First-principles data

Within ωB97X-D3(BJ), gaseous Mo(MeCp)(NO)⁻ (quartet, anion of: (methylcyclopentadienyl)(nitrosyl)molybdenum) is found to have a Mo Hirshfeld charge of 0.13 e, a q_Hirshfeld(MeCp) of -0.48 e, a Hirshfeld charge on the nitrosyl ligand of -0.65 e, a Hirshfeld Nα − Nβ for the Mo atom of 2.86, a net spin on the CH₃C₅H₄ ligand in the Hirshfeld scheme of 0.34 and a Hirshfeld spin population on the nitrosyl ligand of -0.20.
The band of the bend of OH bonded to Al (mixed with the Al-O stretch of OH bonded to Al; the higher in wavenumber of 2 such; 2 modes per cell) on amorphous Al2O3 with a surface OH density of 7.2 nm⁻² (1.1 nm² surface cell) was studied in rev-vdW-DF2 (remark: such values missed their lab check in r2SCAN+rVV10; one small patch, and a learned potential made the glass), where its intensity-weighted mean harmonic frequency equals 731 cm⁻¹.
Within LAK on r2SCAN geometries, an H atom (neighbours Ga at 1.61 Å (which has 4 O), Zn at 1.74 Å (3 O); nearest O at 2.45 and 2.54 Å) at interstitial H (charge -1; as H on metal; nearest metals Ga at 1.6 Å, Zn at 1.7 Å, Ga at 2.5 Å, Ga at 3.0 Å and In at 3.0 Å) in amorphous InGaZnO_x (In/Ga/Zn molar ratio 2/3/1) (remark: such values missed their lab check, which had only other elements; a learned potential made the glass; usually not the lowest form at this charge; includes a lasting rearrangement of the glass) is found to have a NQCC C_Q for ²H of 0.091 MHz and an asymmetry parameter η of the electric field gradient tensor of 0.07.
A Zn atom (bonded to 4 O; 3.66 Å from the defect) at an O vacancy holding two H (charge +2; as one H on metal and a hydroxyl; the missing O was bonded to 1 In, 1 Ga and 2 Zn; nearest metals Ga at 1.9 Å, Zn at 2.0 Å, Zn at 2.2 Å, In at 3.1 Å and Ga at 3.5 Å) in amorphous In-Ga-Zn oxide (In:Ga:Zn = 1:3:6) was studied in DFT (r2SCAN) (remark: such values missed their lab check; a learned potential made the glass), where its ⁶⁷Zn quadrupolar coupling constant C_Q equals 37.4 MHz and its asymmetry parameter η of the electric field gradient tensor equals 0.43.